DFT results

aqueous cleavage of the Si-Si bond of SiH-Si at a corner of a ten-atom cage cut from silicon and capped with H, as on a (111) face (a cluster model of silicon) by HF with H3O⁺, 3 further explicit waters, etchant at 1 mol/L, its parts already together, direct path with no adduct
functional: PBE0-D3(BJ)/SMD//B3LYP-D4
remark: this method missed its lab check
ΔG<sub>RC</sub> relative to isolated reactants (T = 25 °C): 27.5 kJ mol⁻¹
free energy of activation (ΔG‡) measured from the separate reactants for Si-Si bond rupture accompanied by Si-F bond formation and 3 hydrogen transfers at 25 °C: 161.5 kJ mol⁻¹
product-complex free energy at 25 °C, referenced to the free reactants: -3.8 kJ mol⁻¹

aqueous oxidation of the Ge-Ge bond of Ge(OH)2-Ge on an edge of a ten-atom cage cut from germanium and capped with H, as on a (100) face (a cluster model of germanium) by peracetic acid, 3 further explicit waters, etchant at 1 mol/L, multistep oxidation
functional: ωB97M-V/SMD//B3LYP-D4
remark: this method missed its lab check
ΔG<sub>RC</sub> relative to isolated reactants (T = 25 °C): 14.8 kJ mol⁻¹
ΔG(separated reactants → TS1) for Ge-O formation with 2 H transfers at 25 °C: 73.5 kJ mol⁻¹
ΔG for forming the first intermediate, an adduct, from the separate reactants at 25 °C: 67.4 kJ mol⁻¹
Gibbs energy ΔG of transition state 2 (transfer of hydrogen) relative to the infinitely separated reactants at 25 °C: 68.5 kJ mol⁻¹
second-intermediate free energy referenced to the free reactants (adduct, 25 °C): 26.6 kJ mol⁻¹
product-complex free energy at 25 °C, referenced to the free reactants: -360.7 kJ mol⁻¹

the aqueous cleavage of the Si-Si bond of SiH-Si at a corner of a ten-atom cage cut from silicon and capped with H, as on a (111) face (a cluster model of silicon) by F⁻ with NH4⁺, 3 further explicit waters, etchant at 1 mol/L, its parts already together, direct path with no adduct
functional: LC-ωPBE-D3(BJ)/SMD//B3LYP-D4
remark: this method missed its lab check
ΔG<sub>RC</sub> relative to isolated reactants (T = 25 °C): 24.1 kJ mol⁻¹
intermediate free energy referenced to the free reactants (bond broken, entering group bonded to the centre, 25 °C): 117.6 kJ mol⁻¹
Gibbs free energy ΔG at 25 °C of the second transition state, in which the Si–O bond forms and hydrogen is transferred, referenced to infinitely separated reactants: 130.2 kJ mol⁻¹
product-complex free energy at 25 °C, referenced to the free reactants: 20.9 kJ mol⁻¹

Si–O bond cleavage in Si(OH)<sub>3</sub>-OH by H<sub>3</sub>PO<sub>4</sub> with H<sub>3</sub>O⁺ in aqueous solution, 3 further explicit waters, etchant at 1 mol/L, its parts already together, associative path
functional: ωB97M-V/C-PCM//B3LYP-D4
remark: this method missed its lab check
ΔG<sub>RC</sub> relative to isolated reactants (T = 25 °C): 27.6 kJ mol⁻¹
first transition-state free energy referenced to the reactants at infinite separation (silicon–oxygen bond formation, 25 °C): 43.5 kJ mol⁻¹
relative Gibbs energy of the intermediate adduct (25 °C, separated reactants taken as zero): 29.1 kJ mol⁻¹
G(TS2) − G(separated reactants) for the Si–O bond-breaking step at 25 °C: 60.2 kJ mol⁻¹
product-complex free energy at 25 °C, referenced to the free reactants: 21.7 kJ mol⁻¹